Computed values

According to r2SCAN+rVV10, orthorhombic La3SbSe2 (Immm) has a bulk modulus of 68 GPa.

According to r2SCAN+D4, YTe3 (Cmcm) has a density of 6.49 g/cm³, an energy above competing phases of -16 meV/atom and a states at Fermi level of 0.20 per eV per atom.

According to r2SCAN+rVV10, monoclinic Bi5KNb4O18 (Cm) has a net moment of 0.00 μB/atom.

According to G₀W₀@r2SCAN, InOF (Fddd) (start: r²SCAN) has a least direct gap by G0W0 from r2SCAN of 3.75 eV and an excess of the least direct gap over the band gap by G0W0 from r2SCAN of 0.00 eV.

At the r2SCAN meta-GGA level, tetragonal HgMgS4Zn2 (I-4) shows a binding energy of a hydrogen-like donor of 30.9 meV, an orbital radius of a hydrogen-like donor of 23.4 Å and a static permittivity that screens a point charge of 9.9.

According to r2SCAN+rVV10, monoclinic KFeC6O6N3·4H2O (P2/c) has a net moment of 0.00 μB/atom.

At the r2SCAN meta-GGA level, Ti3RuPd4 (P4/mmm) shows a density of 9.26 g/cm³, an energy above competing phases of 26 meV/atom, a cohesive energy of 5.26 eV/atom and a states at Fermi level of 0.47 per eV per atom.

At the DFT-LDA level, the (11-20) C40 niobium disilicide surface (P6_222) shows a surface energy of 2.44 J/m2.